With PBEsol, we obtain for L12 PtNi3 (remark: doubtful: it includes the strain energy of another functional's geometry) a ΔEf of 0.0 eV per atom. With MACE-MPA-0+D3(BJ) (machine-learned potential), we obtain for orthorhombic KH2OCl (Cmcm, No. 63) a ΔEf of -1.6 eV per atom.